Compound	Symmetry	System	Method	Remark	Result
zincblende gallium arsenide	-	carbon interstitial, spin-1/2 center with charge +1 and roughly C_2v symmetry	DD-PBE0 on HSE06 geometries	-	net spin on all the As atoms 0.19 electrons; net spin on all the C atoms 0.63 electrons; net spin on all the Ga atoms 0.18 electrons
monoclinic HfO2	P21/c	As on O's site, charge +2, spin 1/2, on the O site with 3 Hf at a mean 2.08 Å, about C1 symmetry	PBEsol on HSE06 geometries	this charge is never the stable one	net spin on all the As atoms 0.47 electrons; net spin on all the Hf atoms 0.17 electrons; net spin on all the O atoms 0.36 electrons